According to r2SCAN, CuNiF6 (space group R-3) has a MFP below which phonons contribute 50% of κ_lat at 300 K (r²SCAN, BTE) of 12.0 nm and a four-phonon contribution to the total scattering rate of heat-carrying phonons at 300 K (BTE, r2SCAN) of 5.2 %.
At the r²SCAN+U level, ScCr(BO3)2 (space group R-3) shows a volume of 9.3 Å^3/atom.
According to HSE06, monoclinic RbIn3S5 (space group P2/m, No. 10) has a theoretical bandgap of 2.11 eV.
According to r2SCAN, cubic RhSbS (space group P2_13, No. 198) has a calculated density of 7.62 g/cm3, an energy above the lowest-energy combination of other phases of -129 meV per atom and an E_coh of 4.30 eV atom⁻¹. When RhSbS (P213) is measured, the density is 7.79 g/cm³ (pyrite type, 298 K, ordered, X-ray density).
According to r²SCAN+rVV10, for the best-conducting or the mean polarisation, monoclinic Y3S4 (space group C2/m, No. 12) has an Epl of the lowest plasmon mode (best-conducting or average polarization) of 1.56 eV.
At the r²SCAN, for the best-conducting or the mean polarisation level, rhombohedral Mn3CoSi4 (space group R3, No. 146) (remark: above a zero of ε1 at 0.23 eV that is too damped to count) shows an Epl of the lowest plasmon mode (best-conducting or average polarization) of 21.96 eV.
At the r²SCAN+rVV10 level, rhombohedral silver antimony telluride shows a width of the photon-energy interval showing hyperbolic behaviour of 0.00 eV, a CIELAB chroma C*ab of 3, a L* value of 89.4, an a* of -2, a CIELAB b* of -2 and a minimum plasma energy over polarizations of 2.78 eV.
At the r²SCAN+rVV10 level, tetragonal CuCd2InS4 (space group I-42m, No. 121) shows a net magnetization of 0.00 μB per atom.
According to r²SCAN+rVV10, Mg2CdS3 (space group P-3m1) has a modulus of rigidity of 50 GPa and an E-modulus of 125 GPa.
According to r2SCAN, monoclinic Na2ZnSn3 (space group Cm, No. 8) has a width of the photon-energy interval showing hyperbolic behaviour of 0.00 eV, a CIELAB chroma C*ab of 6, a L* value of 79, an a* of 1, a CIELAB b* of -6 and a minimum plasma energy over polarizations of 1.87 eV.
At the r2SCAN level, inverse perovskite Ca3SnO shows a r2SCAN-BTE phonon thermal conductivity at 300 K, maximised over all directions of 6.84 W m⁻¹ K⁻¹.
At the r2SCAN level, the (30-31) hexagonal YMgIn surface (space group P-62m, No. 189) shows an electron work function of 3.76 eV.